{"formula": "Na(ClO4)He4", "sg": "F-43m", "xc": "PBE0", "calculated electronic band gap [eV]": 9.29}
{"formula": "TeI2", "sg": "P21/c, monoclinic", "case": "start: r²SCAN", "xc": "GW (G₀W₀@r2SCAN)", "calculated electronic band gap [eV]": 1.36}